When tetragonal Hg4AgAl3 (space group P4/mmm) is calculated with HSE06, the theoretical band gap is 0.00 eV.

We ran HSE06 on Sc2Te3 (space group Fddd) (at 1 GPa) and found that its theoretical band gap is 0.55 eV.

When Ca2AsI (space group P3m1) is calculated with GW (G0W0 from PBE), the theoretical band gap is 3.02 eV.

We ran HSE06 on B2 VRu (space group Pm-3m) (at 16 GPa) and found that its theoretical band gap is 0.00 eV. As measured, VRu (CsCl type, Pm-3m) at ambient pressure has a band gap of 0 eV (a metal, no gap).

We ran PBEsol on rhombohedral Co3Al2Se6 (space group R3) (spins up-up-down) and found that its theoretical band gap is 0.00 eV.

When triclinic C4H8N3O4P (space group P1) is calculated with MN12-SX, the theoretical band gap is 4.66 eV.

We ran PBEsol+DMFT on tetragonal HfTiCu3 (space group P4mm) and found that its theoretical band gap is 0.00 eV.

When orthorhombic RuCrAs2 (space group Pmc21) is calculated with vdW-DF-C09, the theoretical band gap is 0.00 eV.

We ran HSE06 on MgAg2SnTe4 (space group Ama2) and found that its theoretical band gap is 0.82 eV.

When orthorhombic Co6CdCu2Si3 (space group Cmmm) is calculated with HISS, the theoretical band gap is 0.00 eV.

When trigonal TaPt4S7Se3 (space group P3m1) (+2.25% shear strain between [1-100] and [0001]) is calculated with HSE06+D3(BJ), the theoretical band gap is 0.00 eV.

When 2H-tantalum disulfide (+0.5% biaxial strain in the (0001) plane) is calculated with rVV10, the theoretical band gap is 0.00 eV.

We ran PBE0 on tetragonal Cu2HgTiS4 (space group I-42m) (+2.25% uniaxial strain along [100]) and found that its theoretical band gap is 1.94 eV.

When rhombohedral LaF2I (space group R-3m) (+3% biaxial strain in the (0001) plane) is calculated with LDA, the theoretical band gap is 2.81 eV.

When tetragonal Rh3Ni3Ru2Al8 (space group P4/mmm) (P4/mmm order with 50% unlike pairs) is calculated with LDA, the theoretical band gap is 0.00 eV.

We ran PBEsol+DMFT on MnCu4S5 (space group I-4) and found that its theoretical band gap is 0.00 eV.